Q: What does PBEsol give for a neutral P vacancy (V_P) in GaP (Ga-rich limit, 32-atom supercell)?
A: The defect formation energy is 2.76 eV.

Task: estimate the LDA result for a neutral Hf vacancy (V_Hf) in ZrHfN2 in P-6m2 (supercell size: 36 atoms, reference: pure elements) (remark: doubtful: it includes the strain energy of another functional's geometry).
Answer: defect formation energy 4.87 eV

Q: What does PET-OMat-S (machine-learned potential) give for a neutral Be vacancy (Vac_Be) in VTiBe4 in F-43m (supercell size: 24 atoms, reference: pure elements)?
A: The defect formation energy is 2.15 eV.

Task: estimate the r2SCAN result for a neutral Ge vacancy in HfGe2Si3N8 in C2 (28-atom cell, from the pure elements) (remark: doubtful).
Answer: defect formation energy 5.72 eV

Q: What does PBE give for a neutral Si vacancy (V_Si) (next to 4 Si) in GeSi3 in P3m1 (Si-rich limit, 72-atom supercell) (remark: doubtful: it includes the strain energy of another functional's geometry)?
A: The defect formation energy is 2.15 eV.

Q: What does PBE give for a neutral Zr vacancy (V_Zr) in ZrHfO4 in P-4m2 (supercell size: 24 atoms, reference: pure elements)?
A: The defect formation energy is 15.93 eV.

Q: What does MACE-MPA-0 (machine-learned potential) give for a neutral Sb vacancy (V_Sb) (site 5 of 6) in Al2Ga3InSb6 in P3m1 (supercell size: 36 atoms, reference: pure elements)?
A: The defect formation energy is 3.00 eV.

Task: estimate the PBEsol result for neutral antisite Ge on the Si sublattice (Ge_Si) (next to 5 Ge, 4 Mo and 1 W) in MoWGe2Si2 in P4mm (supercell size: 24 atoms, reference: pure elements).
Answer: defect formation energy 0.50 eV

Task: estimate the PBE+D3(BJ) result for a neutral S vacancy (Vac_S) (next to 3 V) in VWS4 in P-6m2 (supercell size: 24 atoms, reference: pure elements).
Answer: defect formation energy 2.05 eV

Q: What does rev-vdW-DF2 give for neutral antisite Sb on the Bi sublattice (Sb_Bi) in GeBi2Sb2Te7 in P-3m1 (supercell size: 36 atoms, reference: pure elements)?
A: The defect formation energy is 0.25 eV.

Task: estimate the RPBE result for a neutral Na vacancy (V_Na) in NaHF2 in I4/mcm (supercell size: 32 atoms, reference: pure elements) (remark: doubtful: it includes the strain energy of another functional's geometry).
Answer: defect formation energy 6.09 eV

Q: What does PBEsol give for a neutral In vacancy (V_In) (site 1 of 5) in In5PAs4 in Cm (supercell size: 30 atoms, reference: pure elements) (remark: doubtful)?
A: The defect formation energy is 3.20 eV.

Q: What does PBE give for a neutral P vacancy (site 1 of 2) in In4P2AsSb in R3m (32-atom cell, from the pure elements)?
A: The defect formation energy is 1.58 eV.

Q: What does PBEsol give for a neutral O vacancy (V_O) (site 4 of 6) in SnSiO4 in P2 (supercell size: 36 atoms, reference: pure elements)?
A: The defect formation energy is 2.29 eV.

Q: What does vdW-DF-cx give for a neutral Si vacancy (V_Si) (site 3 of 3) in Ni2Pd2GeSi3 in Pm (supercell size: 32 atoms, reference: pure elements) (remark: doubtful: it includes the strain energy of another functional's geometry)?
A: The defect formation energy is 1.56 eV.

Task: estimate the r²SCAN+D3(BJ) result for a neutral Si vacancy (site 1 of 3) in Si6GeC5 in P31m (36-atom cell, from the pure elements) (remark: doubtful: it includes the strain energy of another functional's geometry).
Answer: defect formation energy 3.23 eV

Q: What does MACE-MPA-0 (machine-learned potential) give for a neutral Al vacancy (V_Al) in AlP in I-4m2 (biaxially strained by -2% in the (001) plane, supercell of 32 atoms, aluminum-rich)?
A: The defect formation energy is 3.32 eV.

Task: estimate the WC result for a neutral C vacancy (V_C) in Ge5C in P-1 (Ge-rich limit, 24-atom supercell) (remark: doubtful: it includes the strain energy of another functional's geometry).
Answer: defect formation energy 1.11 eV

Task: estimate the PET-OMat-S (machine-learned potential) result for a neutral Se vacancy (next to 3 Nb) in NbMoS2Se2 in P3m1 (24-atom cell, from the pure elements) (remark: doubtful: it includes the strain energy of another functional's geometry).
Answer: defect formation energy 2.11 eV

Task: estimate the MACE-MPA-0 (machine-learned potential) result for a neutral N vacancy (V_N) (next to 2 Sc and 4 Y) in ScYN2 in C2/m (supercell size: 32 atoms, reference: pure elements).
Answer: defect formation energy 2.95 eV

Q: What does r2SCAN give for a neutral Si vacancy (site 3 of 5) in GeSi5N8 in Pm (28-atom cell, from the pure elements) (remark: doubtful: it includes the strain energy of another functional's geometry)?
A: The defect formation energy is 11.73 eV.

Task: estimate the PET-OMat-S (machine-learned potential) result for a neutral H interstitial defect (H_i) in AlBaGe in P-6m2 (supercell size: 24 atoms, reference: pure elements).
Answer: defect formation energy -0.61 eV

Q: What does PBEsol give for a neutral Se vacancy (V_Se) in Pb2SSe in R-3m (supercell size: 28 atoms, reference: pure elements)?
A: The defect formation energy is 2.19 eV.

Task: estimate the PBEsol result for a neutral Mg vacancy (V_Mg) in ZnMgO2 in P3m1 ((0001) biaxial strain ε = -4.5%, 36-atom cell, relative to the pure elements).
Answer: defect formation energy 8.26 eV

Q: What does LDA give for the neutral N self-interstitial (N_i) in Ge3Si3N8 in P-6 (supercell size: 28 atoms, reference: pure elements)?
A: The defect formation energy is 4.44 eV.

Q: What does LDA give for neutral antisite Si on the Ti sublattice (Si_Ti) in TiSi4C5 in R3m (supercell size: 40 atoms, reference: pure elements) (remark: doubtful: it includes the strain energy of another functional's geometry)?
A: The defect formation energy is -0.10 eV.

Q: What does SevenNet-0 (machine-learned potential) give for a neutral Cu interstitial in Ga2NAs in R3m (28-atom cell, from the pure elements)?
A: The defect formation energy is 0.26 eV.

Task: estimate the r2SCAN result for a neutral La vacancy (8-fold site) in La5Sb3 in P63/mcm (32-atom cell, Sb-rich).
Answer: defect formation energy -0.59 eV

Task: estimate the PBE+D3(BJ) result for a neutral W vacancy (V_W) in WSe2 in P63/mmc (biaxially strained by -3% in the (0001) plane, supercell of 24 atoms, selenium-rich).
Answer: defect formation energy 3.06 eV

Q: What does r2SCAN give for a neutral Pt vacancy (V_Pt) in Pd2Pt in P-3m1 (Pd-rich limit, 24-atom supercell)?
A: The defect formation energy is 0.97 eV.

Q: What does PBEsol give for a neutral Sb-on-As antisite (site 4 of 5) in In4Al2As5Sb in Cm (36-atom cell, from the pure elements)?
A: The defect formation energy is 0.53 eV.

Task: estimate the revPBE+D3(BJ) result for a neutral In vacancy (V_In) in In2Ag9Au in P4/mmm (supercell size: 24 atoms, reference: pure elements) (remark: doubtful: it includes the strain energy of another functional's geometry).
Answer: defect formation energy 1.59 eV